## Tl2AsPF8 (C2, #5)
SCAN results
remark: doubtful: it includes the strain energy of another functional's geometry
enthalpy of mixing ΔH_mix from the C2 end members TlAsF4 and TlPF4: 4.183 meV per atom